{"compound": "tetragonal NbTiO4", "space_group": "P4/mmm", "method": "LDA", "magnetic moment per atom [Bohr magnetons per atom]": 0.15}